Calculated properties

Compound & Space group & Case & Theory & CBM effective mass [m₀] \\
\hline
Ba4O12SnZr3 & P4/mmm & +1% biaxial strain in the (001) plane & r2SCAN & 0.60 \\